Formula  Symmetry  Case  Theory  Remark  Result
K5AuO2Te  P4/mmm, #123  Pb_Au center, 1 of 4 replaced  HSE06  doubtful  theoretical largest eigenvalue gap in the neighborhood of the Fermi level 1.105 eV
SrMg2H6  P4/mmm, #123  V_H^× center (site 1 of 3), supercell size: 72 atoms  DD-r²SCANH  -  theoretical largest eigenvalue gap in the neighborhood of the Fermi level 2.168 eV; theoretical E_gap (HOMO-LUMO) 2.158 eV; total magnetization of the cell 1 μ_B; highest spin moment of any atom 0.021 μ_B